Compound	System	Theory	Remark	Result
adsorbate-free Cu(111)	Si atom (bonded to 4 O) of intact adsorbed Si(OEt)4, adsorption density 0.67 nm⁻²	PBEsol ΔSCF on r2SCAN+rVV10 geometries	its lab check passed, but had no case like this	Si 2p3/2 binding energy (referenced to the Fermi level, calibrated to one measured line) 102.74 eV
bare In0.5Ga0.5As(110) surface	Si atom (bonded to N and 3 C) of intact adsorbed SiMe3(NMe2), adsorption density 0.69 nm⁻²	r2SCAN ΔSCF on r2SCAN+rVV10 geometries	its lab check passed, but had no case like this; the alloy is an ordered stand-in	Si 2p3/2 BE (vs. E_vac of the adsorbate-free surface, one-point calibration to experiment) 106.07 eV
a-SiO2 terminated by OSi(CH3)3 (2.1 nm⁻²) and OH (2.1 nm⁻²)	surface Si atom (bonded to O and 2 C, and to O of the adsorbate; 1.7 Å below the adsorbate-free surface's top heavy atom) beside reacted atomic O (turned into CH3O (with CH3 from the slab, on Si)), adsorption density 0.69 nm⁻²	HSE06 ΔSCF on r2SCAN+rVV10 geometries	its lab check passed, but had no case like this; one small patch, and a learned potential made the glass; the surface is metastable, as it has a lower form; other products may be lower	Si 2p3/2 BE (vs. E_vac of the adsorbate-free surface, one-point calibration to experiment) 106.32 eV; ΔE_B(Si 2p3/2) relative to the substrate line -2.10 eV
clean β-Si3N4(0001) surface	surface Si atom (bonded to 3 N, and to O of the adsorbate; 0.3 Å below the adsorbate-free surface's top heavy atom; Si-N 1.62 to 1.80 Å, Si-adsorbate O 1.71 Å) beside intact adsorbed Mo(CO)6, adsorption density 0.67 nm⁻²	PBEsol ΔSCF on r2SCAN+rVV10 geometries	its lab check passed, but had no case like this; the surface is metastable, as it has a lower form; at best metastable, as a reacted form is lower	Si 2p3/2 BE (vs. E_vac of the adsorbate-free surface, one-point calibration to experiment) 106.68 eV; ΔE_B(Si 2p3/2) relative to the substrate line -0.04 eV
Ru(0001)-(2×2) with 0.25 ML of O in hcp sites	Si atom (bonded to 3 O and C) of intact adsorbed (3-aminopropyl)triethoxysilane, adsorption density 0.57 nm⁻²	r2SCAN ΔSCF on r2SCAN+rVV10 geometries	its lab check passed, but had no case like this	Si 2p3/2 binding energy (referenced to the Fermi level, calibrated to one measured line) 102.40 eV
pristine wurtzite ZnO(10-10)	Si atom (in Cl3Si; bonded to 3 Cl, and to Zn of the surface) of the adsorbed product of the step SiCl3* → SiCl2* + Cl* (earlier: Si2Cl6 dissociates at its bond to SiCl3; SiCl3 = trichlorosilyl), adsorption density 0.75 nm⁻²	PBEsol ΔSCF on r2SCAN+rVV10 geometries	its lab check passed, but had no case like this; the product may have lower forms	Si 2p3/2 BE (vs. E_vac of the adsorbate-free surface, one-point calibration to experiment) 107.01 eV
adsorbate-free Ta(110)	Si atom (in C3H9Si; bonded to 3 C, and to 3 Ta of the surface) of reacted SiHMe3 (split into C3H9Si (on Ta) and H (on Ta)), adsorption density 0.81 nm⁻²	r2SCAN ΔSCF on r2SCAN+rVV10 geometries	its lab check passed, but had no case like this; other products may be lower	Si 2p3/2 binding energy (referenced to the Fermi level, calibrated to one measured line) 99.79 eV
adsorbate-free Rh(111)	Si atom (bonded to 3 Rh of the surface) of intact adsorbed SiH2, adsorption density 1.01 nm⁻²	PBEsol ΔSCF on r2SCAN+rVV10 geometries	its lab check passed, but had no case like this; partly dissociated, with a bond stretched by over 18%; at best metastable, as a reacted form is lower	Si 2p3/2 binding energy (referenced to the Fermi level, calibrated to one measured line) 99.20 eV